Calculated properties

At the r2SCAN level, rhombohedral NaAl₂TaO₆ (space group R3̄) shows a cell volume per atom of 10.9 A^3/atom.